According to PBEsol, TiAl3-type Pd3In (I4/mmm) (-1% biaxial strain in the (001) plane) has a density of states within about 0.2 eV of the Fermi level of 0.483 states/eV per atom, a mean Fermi velocity of 5.574 10⁵ m/s, an energy relative to the unstrained cell of 1.394 meV/atom and a mean in-plane stress, positive in tension of -1.270 GPa.

According to r2SCAN, AgCuNi8 (No. 83) (in the unit cell of Pt8CuAg) has a density of states within about 0.2 eV of the Fermi level of 1.054 states/eV per atom, a spin polarisation near the Fermi level of -70.54 % and a largest spin moment on one atom of 0.885 μB.

At the r2SCAN level, InPd2Ta (No. 123) (in the unit cell of ZrPd2In) shows a density of states within about 0.2 eV of the Fermi level of 0.668 states/eV per atom, a mean Fermi velocity of 3.507 10⁵ m/s, a shear modulus (Hill average) of 17.18 GPa, a Young's modulus (Hill average) of 48.90 GPa, an elastic constant C11 of 129.9 GPa and an elastic constant C12 of 127.5 GPa.

At the HSE06 level, NiAg3La2 (No. 25) shows a density of states within about 0.2 eV of the Fermi level of 0.612 states/eV per atom.

At the LDA level, Ag3Cu5 (P2/m) (+3% biaxial strain in the (001) plane) (remark: doubtful: the k-mesh, or the interpolation on it, may be too coarse) shows a density of states within about 0.2 eV of the Fermi level of 0.301 states/eV per atom.

According to LAK, Cu3LaP2 (No. 164) has a density of states within about 0.2 eV of the Fermi level of 0.062 states/eV per atom.

According to PBEsol, Ta2TiC (No. 65) has a density of states within about 0.2 eV of the Fermi level of 0.514 states/eV per atom and a mean Fermi velocity of 3.245 10⁵ m/s.

According to r2SCAN, γ-AlTi (No. 123) (uniaxially strained by -0.5% along [001]) has a density of states within about 0.2 eV of the Fermi level of 0.793 states/eV per atom, a mean Fermi velocity of 4.086 10⁵ m/s, an energy relative to the unstrained cell of 0.165 meV/atom and a uniaxial stress, positive in tension of -0.738 GPa.